First-principles data

1. MnIr3 (space group Pm-3m): DFT (PBEsol) lattice parameter a 3.773 angstrom